DFT results

## WMo6 in Fmmm, (001) plane strained biaxially by +1.5%
PBE results
calculated band gap: 0.00 eV

## CaMgH4 in P2_1/m, (010) plane strained biaxially by -2.25%
PBEsol results
calculated smallest direct gap: 2.858 eV

## NaCuH2O2 in C2
PBEsol results
remark: doubtful
density of states within about 0.2 eV of the Fermi level: 0.076 states/eV per atom

## InGa2Al2P5 in R3m
GFN1-xTB (tight binding) results
shear modulus (Hill average): 35.17 GPa
Young's modulus (Hill average): 90.47 GPa
elastic constant C11: 121.5 GPa
elastic constant C12: 46.47 GPa
elastic constant C13: 40.38 GPa
elastic constant C33: 137.5 GPa